Sc3Au2In [No. 123] by DFT (r2SCAN) -> states at Fermi level with spin-orbit coupling 0.68 per eV per atom